Computed values

Within SevenNet-0 (machine-learned potential), Sr$_2$Pt$_3$O$_8$ in R-3m, #166 is found to have a modulus of rigidity (Hill average) of 37.68 GPa, an E$_{VRH}$ of 102.6 GPa, a c$_{11}$ of 196.0 GPa, a c$_{12}$ of 116.7 GPa, a c$_{13}$ of 87.57 GPa and a c$_{33}$ of 151.1 GPa.

NaYBi in I4/mmm was studied in MACE-MPA-0 (machine-learned potential), where its V/N equals 28.9 Å3/atom.

Within DFT-LDA, Ge7Si5 in R3 (remark: doubtful: it includes the strain energy of another functional's geometry) is found to have an E$_{form}$ of 0.03 eV/atom.

The (001) surface plane of FeCo$_3$ in C2/c, #15 (film 4.0 angstroms in thickness) was studied in DFT-LDA, where its N(E) within ~0.2 eV of E$_F$ equals 1.085 states/eV per atom, its spin polarization P close to the Fermi level equals -53.06 % and its largest local spin magnetic moment μ$_{spin}$ equals 2.538 μB.

Within PET-OMat-S (machine-learned potential), the neutral copper interstitial (Cu$_{i}$) in PbSn$_2$SSe$_2$ in P-3m1, #164 (relative to the pure elements, supercell of 24 atoms) is found to have an E$_{form}$ of 1.02 eV.

Within mBJ, wurtzite ZnS is found to have a computed E$_{gap}$ of 3.69 eV. Experimentally, it has a band gap of 3.91 eV (2H, 2 K, gap at Gamma).

Te substituting for Se in a sheet of In2SeS (1 in 9) was studied in HSEsol (remark: doubtful), where its electron affinity (EA) equals 4.20 eV.

Li$_2$InGaO$_4$ in P-3m1, #164 was studied in revPBE+D3(BJ)+U, where its computed E$_{gap}$ equals 2.23 eV.

The (111) surface plane of VPt$_3$ in Pm-3m, #221 (film 6.8 angstroms in thickness) was studied in DFT-LDA, where its N(E) within ~0.2 eV of E$_F$ equals 1.296 states/eV per atom, its spin polarization P close to the Fermi level equals 45.41 % and its largest local spin magnetic moment μ$_{spin}$ equals 1.073 μB.

Within WC, As substituting for Sb in CsRbAgSbCl6 in F-43m (1 in 4) (remark: doubtful: it includes the strain energy of another functional's geometry) is found to have a ΔE$_{sub}$ of 0.72 eV.

A molybdenum atom occupying a niobium lattice site (Mo$_{Nb}$) in Li$_2$TaNbO$_6$ in R3, #146 (1 out of 4) was studied in DFT (PBEsol), where its ΔE$_{sub}$ equals 3.28 eV.

MgCd$_2$C$_3$N$_6$ in C2/m, #12 was studied in DFT (PBEsol), where its V/N equals 12.3 Å3/atom.

Within PET-MAD-S 1.6 (machine-learned potential), an ultrathin sheet of TaMoSe$_4$ in Cm, #8 (layer count 1) (remark: doubtful: it includes the strain energy of another functional's geometry) is found to have an E$_{form}$ of -0.83 eV/atom.

Within DFT (PBEsol), the (001) surface plane of GeTi$_2$O$_6$ in C2, #5 (film 5.9 angstroms in thickness) is found to have a valence band maximum below the vacuum level of 6.96 eV.

The (11-20) surface of PtCoSi4 in R-3m (3.9 Å film) was studied in DFT (PBEsol), where its computed E$_{gap}$ equals 0.00 eV.

A neutral nitrogen vacancy (V$_{N}$) (site 2 of 2) in InGa$_3$N$_4$ in P6$_3$mc, #186 (relative to the pure elements, supercell of 32 atoms) was studied in MACE-MPA-0 (machine-learned potential), where its E$_{form}$ equals 2.73 eV.